low-density a-SiO₂, one Kr atom, TS geometry at one supercell's bottleneck, ringed by 8 Si and 8 O atoms and centred 2.36 Å from the nearest atom of the empty host, with a closest Kr–O contact of 2.78 Å by r2SCAN+rVV10 (remark: the glass is a bond-switching model) -> maximum guest harmonic frequency in the frozen-host approximation 170 cm^-1, 2nd highest harmonic frequency of the guest (host atoms fixed) 90 cm^-1